Simulation summary

| formula | space group | system | functional | remark | result |
|---|---|---|---|---|---|
| HfCu₄Zn₄(100) slab | I4/mmm | 8.4 Å thick film | r²SCAN | doubtful | near-Fermi-level density of states (DOS, window half-width ≈ 0.2 eV) 0.302 states/eV per atom |
| FeRh5Ga4 | P4/mmm | - | r²SCAN | - | near-Fermi-level density of states (DOS, window half-width ≈ 0.2 eV) 0.373 states/eV per atom; near-E_F spin polarization -24.53 %; largest local magnetic moment (spin contribution) 3.419 μ_B |
| MoIrAl(100) slab | Imma | 13.7 Å thick film | GGA-PBEsol | - | near-Fermi-level density of states (DOS, window half-width ≈ 0.2 eV) 0.640 states/eV per atom |
| CaNi₂Ga(101̄0) slab | P6₃/mmc | 3.5 Å thick film | HSE | doubtful | near-Fermi-level density of states (DOS, window half-width ≈ 0.2 eV) 0.593 states/eV per atom |
| ScAlGe | Cmcm | - | sX-LDA | - | near-Fermi-level density of states (DOS, window half-width ≈ 0.2 eV) 0.268 states/eV per atom |
| Mo4Cr3 | I4/mmm | (100) surface, 7.5 Å film | GGA-PBEsol | - | near-Fermi-level density of states (DOS, window half-width ≈ 0.2 eV) 1.057 states/eV per atom |
| Y₄CTe₂(001) slab | C2/m | 7.3 Å thick film | GGA-PBEsol | doubtful: the average over energy may be far from the value at the Fermi level itself, and can even change the other way | near-Fermi-level density of states (DOS, window half-width ≈ 0.2 eV) 0.673 states/eV per atom |
| ZrTiCu | P4/nmm | - | r2SCAN+rVV10 | - | near-Fermi-level density of states (DOS, window half-width ≈ 0.2 eV) 0.614 states/eV per atom |